Calculated properties

PdNi<sub>2</sub>W<sub>3</sub>Ti<sub>6</sub> [Immm]; optPBE-vdW (remark: doubtful: it includes the strain energy of another functional's geometry); energy of mixing from Ti2WNi and Ti2WPd in the Fm-3m structure: 1.593 meV/atom